Computed values

hydroxylated α-cristobalite SiO2(101) (single silanols, 4.9 OH/nm²), Si atom (in C2H6ClO3Si; bonded to O, C and Cl, and to O of the surface) of the adsorbed product of the step O-SiMe2Cl* + O3 → O-SiMeCl(OOOMe)* (earlier: SiMe2Cl2 binds at O-H and loses Cl as HCl), θ = 0.61 nm⁻² | r2SCAN+rVV10 (remark: the product may have lower forms) | d_Si-O 1.68 Å | d_Si-C 1.83 Å | d_Si-Cl 2.04 Å | distance from adsorbate Si to the bonded surface O atom 1.62 Å | height h above the top non-H atom of the adsorbate-free slab 1.3 Å